At the EAM (force field) level, PtCu5 (space group P2/m) (remark: without LO-TO splitting) shows a highest phonon wavenumber at q = 0 (without LO–TO splitting) of 279 cm^-1.
According to PET-MAD-S 1.6 (machine-learned potential), In4AlAs2Sb3 (space group Imm2) (remark: without LO-TO splitting) has a highest phonon wavenumber at q = 0 (without LO–TO splitting) of 321 cm^-1.
According to PBEsol, Ba2UAu2S5 (space group C2/m) (remark: without LO-TO splitting) has a highest phonon wavenumber at q = 0 (without LO–TO splitting) of 304 cm^-1.
At the SevenNet-l3i5 (machine-learned potential) level, Si4Ge3Sn (space group Pmm2) ((010) in-plane biaxial strain of +1.5%) (remark: without LO-TO splitting) shows a highest phonon wavenumber at q = 0 (without LO–TO splitting) of 338 cm^-1.
At the LDA level, CuY2PSe2 (space group I-4m2) (remark: without LO-TO splitting) shows a highest phonon wavenumber at q = 0 (without LO–TO splitting) of 322 cm^-1.
According to PBEsol, Mg4IrPtIn2 (space group P-6m2) (remark: without LO-TO splitting) has a highest phonon wavenumber at q = 0 (without LO–TO splitting) of 306 cm^-1.
At the PET-OMat-S (machine-learned potential) level, Hf2LuCo9 (space group R-3m) (remark: without LO-TO splitting) shows a highest phonon wavenumber at q = 0 (without LO–TO splitting) of 317 cm^-1.
According to MEAM (force field), Ti2Ni3 (space group Cmcm) (remark: doubtful: it relaxed to a cell whose proportions differ from the given one's by over 8%; without LO-TO splitting) has a highest phonon wavenumber at q = 0 (without LO–TO splitting) of 301 cm^-1.
At the PET-OMat-S (machine-learned potential) level, InAl3N3Sb (space group Cm) (remark: without LO-TO splitting) shows a highest phonon wavenumber at q = 0 (without LO–TO splitting) of 764 cm^-1.
According to PBEsol, SrLi4Ge3 (space group P4/mmm) (remark: without LO-TO splitting) has a highest phonon wavenumber at q = 0 (without LO–TO splitting) of 370 cm^-1.
At the SevenNet-l3i5 (machine-learned potential) level, Zr2CdAl (space group P4/mmm) (remark: without LO-TO splitting) shows a highest phonon wavenumber at q = 0 (without LO–TO splitting) of 313 cm^-1.
At the rVV10 level, GeCl2F3I (space group Cmce) (remark: without LO-TO splitting) shows a highest phonon wavenumber at q = 0 (without LO–TO splitting) of 706 cm^-1.
According to r²SCAN, CsAuBr2 (space group P4/nmm) (remark: without LO-TO splitting) has a highest phonon wavenumber at q = 0 (without LO–TO splitting) of 167 cm^-1.
At the PET-MAD-S 1.6 (machine-learned potential) level, Nb4GaC2 (space group R-3m) (remark: without LO-TO splitting) shows a highest phonon wavenumber at q = 0 (without LO–TO splitting) of 610 cm^-1.
At the MACE-MPA-0 (machine-learned potential) level, HfZr2S6 (space group P-3m1) (remark: without LO-TO splitting) shows a highest phonon wavenumber at q = 0 (without LO–TO splitting) of 328 cm^-1.
At the MACE-MPA-0 (machine-learned potential) level, Sr2CuMnO3Se (space group P4/nmm) (remark: without LO-TO splitting) shows a highest phonon wavenumber at q = 0 (without LO–TO splitting) of 495 cm^-1.
According to MACE-MPA-0 (machine-learned potential), Zr2SeS (space group P-3m1) (remark: without LO-TO splitting) has a highest phonon wavenumber at q = 0 (without LO–TO splitting) of 316 cm^-1.
At the rev-vdW-DF2 level, Y2S2Se (space group R-3m) (remark: without LO-TO splitting) shows a highest phonon wavenumber at q = 0 (without LO–TO splitting) of 284 cm^-1.
At the MACE-MPA-0 (machine-learned potential) level, Ba2RuHgO6 (space group Fm-3m) (remark: without LO-TO splitting) shows a highest phonon wavenumber at q = 0 (without LO–TO splitting) of 672 cm^-1.
According to PBEsol, BaZnAlGa2 (space group Imm2) (remark: without LO-TO splitting) has a highest phonon wavenumber at q = 0 (without LO–TO splitting) of 238 cm^-1.
According to HSE06, Mg2Sc6O (space group Fm-3m) (remark: without LO-TO splitting) has a highest phonon wavenumber at q = 0 (without LO–TO splitting) of 346 cm^-1.
According to PET-OMat-S (machine-learned potential), PuRh3 (space group Pm-3m) (+3.6% biaxial strain in the (111) plane) (remark: without LO-TO splitting) has a highest phonon wavenumber at q = 0 (without LO–TO splitting) of 166 cm^-1.
According to MACE-MPA-0 (machine-learned potential), In2B2PAsSb2 (space group Amm2) (remark: without LO-TO splitting) has a highest phonon wavenumber at q = 0 (without LO–TO splitting) of 461 cm^-1.
According to PBEsol, VTaSe4 (space group P2/c) (remark: without LO-TO splitting) has a highest phonon wavenumber at q = 0 (without LO–TO splitting) of 302 cm^-1.
According to r²SCAN, Hg2Be5S7 (space group I-4m2) (remark: without LO-TO splitting) has a highest phonon wavenumber at q = 0 (without LO–TO splitting) of 629 cm^-1.
At the HSE06 level, IrCu (space group Pm-3m) (remark: without LO-TO splitting) shows a highest phonon wavenumber at q = 0 (without LO–TO splitting) of 244 cm^-1.
At the PET-OMat-S (machine-learned potential) level, Sc2MnC2 (space group C2/m) (remark: without LO-TO splitting) shows a highest phonon wavenumber at q = 0 (without LO–TO splitting) of 746 cm^-1.
At the PET-OMat-S (machine-learned potential) level, PrAg2Ga2 (space group I4/mmm) (remark: without LO-TO splitting) shows a highest phonon wavenumber at q = 0 (without LO–TO splitting) of 216 cm^-1.
According to PBEsol, TiV4Nb (space group F-43m) (remark: without LO-TO splitting) has a highest phonon wavenumber at q = 0 (without LO–TO splitting) of 352 cm^-1.
According to MACE-MPA-0 (machine-learned potential), Pb3Zn2S5 (space group I-4m2) (remark: without LO-TO splitting) has a highest phonon wavenumber at q = 0 (without LO–TO splitting) of 249 cm^-1.
At the PET-MAD-S 1.6 (machine-learned potential) level, Ta6HfRu (space group I4/mmm) (remark: without LO-TO splitting) shows a highest phonon wavenumber at q = 0 (without LO–TO splitting) of 173 cm^-1.
According to SevenNet-0 (machine-learned potential), CaLaNi4As4 (space group P4/mmm) (remark: without LO-TO splitting) has a highest phonon wavenumber at q = 0 (without LO–TO splitting) of 228 cm^-1.